First-principles data

At the r²SCAN+rVV10 level, a surface Ru atom (bonded to O and 9 Ru, and to F of the adsorbate; 1.2 Å below the adsorbate-free surface's top heavy atom; one of 3 alike) beside reacted NF3 (split into FN (on Ru) and 2 × F (on Ru)) on Ru(0001)-p(2×2)-O (θ = 1/4, hcp sites) (areal coverage of 0.99 per square nanometer) (remark: other products may be lower) shows a bond length Ru-O of 2.01 Å, a shortest bond length Ru-Ru of 2.56 Å, a longest bond length Ru-Ru of 2.84 Å and a bond length Ru-F (to the adsorbate) of 2.23 Å.